Ba3Ga2Al3 [P63/mmc], r2SCAN structure
functional: PBEsol + Boltzmann transport with a constant mean free path
remark: the same calculation in r2SCAN missed its lab check
apparent charge-carrier density from the modulus of the mean Hall constant at 295 K: 0.694 ×10²² cm⁻³
Hall mobility μH at 295 K per nanometer of mean free path: 3.07 cm²/(V s)

Li2AgSn2 [I41/amd], r2SCAN structure
functional: r²SCAN + SOC + Boltzmann transport with a constant mean free path
remark: the same calculation in r2SCAN missed its lab check
apparent charge-carrier density from the modulus of the mean Hall constant at 295 K: 0.949 ×10²² cm⁻³
Hall mobility μH at 295 K per nanometer of mean free path: 2.85 cm²/(V s)

V3CAs [Cmcm], r2SCAN structure, axes a < c < b
functional: LAK + Boltzmann transport with a constant mean free path
remark: the same calculation in r2SCAN missed its lab check
apparent charge-carrier density from the modulus of the mean Hall constant at 295 K: 3.93 ×10²² cm⁻³
Hall mobility μH at 295 K per nanometer of mean free path: 1.26 cm²/(V s)

LiIrIn2 [Fm-3m], r2SCAN lattice parameters and atomic positions
functional: r²SCAN + SOC + Boltzmann transport with a constant mean free path
remark: the same calculation in r2SCAN missed its lab check
apparent charge-carrier density from the modulus of the mean Hall constant at 295 K: 8.24 ×10²² cm⁻³
Hall mobility μH at 295 K per nanometer of mean free path: 0.744 cm²/(V s)

Sr2Cu6P5 [I4/mmm], r2SCAN lattice parameters and atomic positions
functional: PBEsol + Boltzmann transport with a constant mean free path
remark: the same calculation in r2SCAN missed its lab check
apparent charge-carrier density from the modulus of the mean Hall constant at 295 K: 0.799 ×10²² cm⁻³
Hall mobility μH at 295 K per nanometer of mean free path: 2.84 cm²/(V s)

TiReSi [P-62m], r2SCAN structure
functional: PBEsol + Boltzmann transport with a constant mean free path
remark: the same calculation in r2SCAN missed its lab check; so anisotropic that a polycrystal's value can lie far from the mean
apparent charge-carrier density from the modulus of the mean Hall constant at 295 K: 0.349 ×10²² cm⁻³
Hall mobility μH at 295 K per nanometer of mean free path: 5.00 cm²/(V s)

YRh3B2 [P6/mmm], r2SCAN lattice parameters and atomic positions
functional: r²SCAN + Boltzmann transport with a constant mean free path
remark: this method missed its lab check; the bands' parts of the mean Hall coefficient nearly cancel, so unequal scattering could change even its sign; so anisotropic that a polycrystal's value can lie far from the mean
apparent charge-carrier density from the modulus of the mean Hall constant at 295 K: 6.56 ×10²² cm⁻³
Hall mobility μH at 295 K per nanometer of mean free path: 0.763 cm²/(V s)

Cd3In [Pm-3m], r2SCAN lattice parameters and atomic positions
functional: HSE06 + Boltzmann transport with a constant mean free path
remark: the same calculation in r2SCAN missed its lab check; the lattice has imaginary phonons at 295 K in one or more functionals
apparent charge-carrier density from the modulus of the mean Hall constant at 295 K: 26.8 ×10²² cm⁻³
Hall mobility μH at 295 K per nanometer of mean free path: 0.276 cm²/(V s)

MoAl5 [P6322], r2SCAN structure
functional: r²SCAN + SOC + Boltzmann transport with a constant mean free path
remark: the same calculation in r2SCAN missed its lab check
apparent charge-carrier density from the modulus of the mean Hall constant at 295 K: 1.53 ×10²² cm⁻³
Hall mobility μH at 295 K per nanometer of mean free path: 1.61 cm²/(V s)

Ca5Au3 [I4/mcm], r2SCAN structure
functional: r²SCAN + SOC + Boltzmann transport with a constant mean free path
remark: the same calculation in r2SCAN missed its lab check
apparent charge-carrier density from the modulus of the mean Hall constant at 295 K: 1.32 ×10²² cm⁻³
Hall mobility μH at 295 K per nanometer of mean free path: 1.50 cm²/(V s)

Pt3Ge [I4/mcm], r2SCAN lattice parameters and atomic positions
functional: HSE06 + Boltzmann transport with a constant mean free path
remark: the same calculation in r2SCAN missed its lab check; the lattice has imaginary phonons at 295 K in one or more functionals
apparent charge-carrier density from the modulus of the mean Hall constant at 295 K: 0.705 ×10²² cm⁻³
Hall mobility μH at 295 K per nanometer of mean free path: 1.19 cm²/(V s)

YCu2Sn2 [P4/nmm], r2SCAN structure
functional: HSE06 + Boltzmann transport with a constant mean free path
remark: the same calculation in r2SCAN missed its lab check
apparent charge-carrier density from the modulus of the mean Hall constant at 295 K: 2.91 ×10²² cm⁻³
Hall mobility μH at 295 K per nanometer of mean free path: 1.31 cm²/(V s)

ThCr2Si2-type BaRh2As2 [I4/mmm], r2SCAN structure
functional: HSE06 + Boltzmann transport with a constant mean free path
remark: the same calculation in r2SCAN missed its lab check; the mean Hall coefficient's sign depends on the scattering that is assumed
apparent charge-carrier density from the modulus of the mean Hall constant at 295 K: 14.9 ×10²² cm⁻³
Hall mobility μH at 295 K per nanometer of mean free path: 0.253 cm²/(V s)

Ir3Sn7 [Im-3m], r2SCAN lattice parameters and atomic positions
functional: LAK + Boltzmann transport with a constant mean free path
remark: the same calculation in r2SCAN missed its lab check; its Fermi surface is small, so slight doping could change this greatly
apparent charge-carrier density from the modulus of the mean Hall constant at 295 K: 0.00992 ×10²² cm⁻³
Hall mobility μH at 295 K per nanometer of mean free path: 12.4 cm²/(V s)

TiGeSb [P4/nmm], r2SCAN lattice parameters and atomic positions
functional: HSE06 + Boltzmann transport with a constant mean free path
remark: the same calculation in r2SCAN missed its lab check; so anisotropic that a polycrystal's value can lie far from the mean
apparent charge-carrier density from the modulus of the mean Hall constant at 295 K: 1.82 ×10²² cm⁻³
Hall mobility μH at 295 K per nanometer of mean free path: 2.04 cm²/(V s)

CaMgPd [Pnma], at the r2SCAN equilibrium geometry, lattice constants ordered b < a < c
functional: r²SCAN + SOC + Boltzmann transport with a constant mean free path
remark: the same calculation in r2SCAN missed its lab check
apparent charge-carrier density from the modulus of the mean Hall constant at 295 K: 7.11 ×10²² cm⁻³
Hall mobility μH at 295 K per nanometer of mean free path: 0.530 cm²/(V s)

LaAuSn [P6_3mc], r2SCAN lattice parameters and atomic positions
functional: r²SCAN + SOC + Boltzmann transport with a constant mean free path
remark: the same calculation in r2SCAN missed its lab check; its Fermi surface is small, so slight doping could change this greatly
apparent charge-carrier density from the modulus of the mean Hall constant at 295 K: 0.111 ×10²² cm⁻³
Hall mobility μH at 295 K per nanometer of mean free path: 2.07 cm²/(V s)

BaNi12B6 [R-3m], r2SCAN lattice parameters and atomic positions
functional: r²SCAN + SOC + Boltzmann transport with a constant mean free path
remark: the same calculation in r2SCAN missed its lab check
apparent charge-carrier density from the modulus of the mean Hall constant at 295 K: 6.84 ×10²² cm⁻³
Hall mobility μH at 295 K per nanometer of mean free path: 0.564 cm²/(V s)

Pt5TlP [P4/mmm], r2SCAN lattice parameters and atomic positions
functional: PBEsol + Boltzmann transport with a constant mean free path
remark: the same calculation in r2SCAN missed its lab check
apparent charge-carrier density from the modulus of the mean Hall constant at 295 K: 1.11 ×10²² cm⁻³
Hall mobility μH at 295 K per nanometer of mean free path: 2.17 cm²/(V s)

Pt2In3 [P-3m1], r2SCAN lattice parameters and atomic positions
functional: r²SCAN + SOC + Boltzmann transport with a constant mean free path
remark: the same calculation in r2SCAN missed its lab check
apparent charge-carrier density from the modulus of the mean Hall constant at 295 K: 1.18 ×10²² cm⁻³
Hall mobility μH at 295 K per nanometer of mean free path: 2.74 cm²/(V s)

B33 ZrNi, r2SCAN-relaxed structure, a < c < b
functional: HSE06 + Boltzmann transport with a constant mean free path
remark: the same calculation in r2SCAN missed its lab check; the lattice has imaginary phonons at 295 K in one or more functionals
apparent charge-carrier density from the modulus of the mean Hall constant at 295 K: 4.58 ×10²² cm⁻³
Hall mobility μH at 295 K per nanometer of mean free path: 0.811 cm²/(V s)

YPdIn [P-62m], r2SCAN lattice parameters and atomic positions
functional: PBEsol + Boltzmann transport with a constant mean free path
remark: the same calculation in r2SCAN missed its lab check; may not be converged; so anisotropic that a polycrystal's value can lie far from the mean
apparent charge-carrier density from the modulus of the mean Hall constant at 295 K: 1.96 ×10²² cm⁻³
Hall mobility μH at 295 K per nanometer of mean free path: 2.04 cm²/(V s)

LaSn [Cmcm], r2SCAN cell and atomic positions, with b > a > c
functional: PBEsol + Boltzmann transport with a constant mean free path
remark: the same calculation in r2SCAN missed its lab check; so anisotropic that a polycrystal's value can lie far from the mean
apparent charge-carrier density from the modulus of the mean Hall constant at 295 K: 2.60 ×10²² cm⁻³
Hall mobility μH at 295 K per nanometer of mean free path: 1.06 cm²/(V s)

SrPtGe [P213], r2SCAN structure
functional: HSE06 + Boltzmann transport with a constant mean free path
remark: the same calculation in r2SCAN missed its lab check
apparent charge-carrier density from the modulus of the mean Hall constant at 295 K: 0.545 ×10²² cm⁻³
Hall mobility μH at 295 K per nanometer of mean free path: 2.74 cm²/(V s)

Mo5Ge3C [P63/mcm], r2SCAN structure
functional: r²SCAN + SOC + Boltzmann transport with a constant mean free path
remark: the same calculation in r2SCAN missed its lab check; so anisotropic that a polycrystal's value can lie far from the mean
apparent charge-carrier density from the modulus of the mean Hall constant at 295 K: 3.25 ×10²² cm⁻³
Hall mobility μH at 295 K per nanometer of mean free path: 1.23 cm²/(V s)

CdMo6Se8 [R-3], r2SCAN lattice parameters and atomic positions
functional: r²SCAN + SOC + Boltzmann transport with a constant mean free path
remark: the same calculation in r2SCAN missed its lab check
apparent charge-carrier density from the modulus of the mean Hall constant at 295 K: 0.629 ×10²² cm⁻³
Hall mobility μH at 295 K per nanometer of mean free path: 1.94 cm²/(V s)

ZrPdSb [Pnma], at the r2SCAN equilibrium geometry, lattice constants ordered b < a < c
functional: LAK + Boltzmann transport with a constant mean free path
remark: the same calculation in r2SCAN missed its lab check
apparent charge-carrier density from the modulus of the mean Hall constant at 295 K: 0.733 ×10²² cm⁻³
Hall mobility μH at 295 K per nanometer of mean free path: 3.10 cm²/(V s)

body-centered cubic columbium, r2SCAN lattice parameters and atomic positions
functional: r²SCAN + Boltzmann transport with a constant mean free path
remark: this method missed its lab check
apparent charge-carrier density from the modulus of the mean Hall constant at 295 K: 6.58 ×10²² cm⁻³
Hall mobility μH at 295 K per nanometer of mean free path: 2.39 cm²/(V s)

La2Ni5C3 [P4/mbm], r2SCAN structure
functional: HSE06 + Boltzmann transport with a constant mean free path
remark: the same calculation in r2SCAN missed its lab check
apparent charge-carrier density from the modulus of the mean Hall constant at 295 K: 0.345 ×10²² cm⁻³
Hall mobility μH at 295 K per nanometer of mean free path: 2.43 cm²/(V s)

Nb3AsTe3 [P6_3/m], r2SCAN lattice parameters and atomic positions
functional: HSE06 + Boltzmann transport with a constant mean free path
remark: the same calculation in r2SCAN missed its lab check; so anisotropic that a polycrystal's value can lie far from the mean
apparent charge-carrier density from the modulus of the mean Hall constant at 295 K: 0.305 ×10²² cm⁻³
Hall mobility μH at 295 K per nanometer of mean free path: 3.60 cm²/(V s)

HgIn [R-3m], r2SCAN lattice parameters and atomic positions
functional: HSE06 + Boltzmann transport with a constant mean free path
remark: the same calculation in r2SCAN missed its lab check
apparent charge-carrier density from the modulus of the mean Hall constant at 295 K: 18.4 ×10²² cm⁻³
Hall mobility μH at 295 K per nanometer of mean free path: 0.415 cm²/(V s)

titanium monoarsenide [P6_3/mmc], r2SCAN lattice parameters and atomic positions
functional: r²SCAN + Boltzmann transport with a constant mean free path
remark: this method missed its lab check; the bands' parts of the mean Hall coefficient nearly cancel, so unequal scattering could change even its sign
apparent charge-carrier density from the modulus of the mean Hall constant at 295 K: 3.01 ×10²² cm⁻³
Hall mobility μH at 295 K per nanometer of mean free path: 0.875 cm²/(V s)